DFT results

- TiNbPd4 in Cmmm: PET-MAD-S 1.6 (machine-learned potential) (remark: doubtful: the cell and its end members may not have kept one structure) energy of mixing from NbPd2 and TiPd2 in the I4/mmm structure 7.099 meV/atom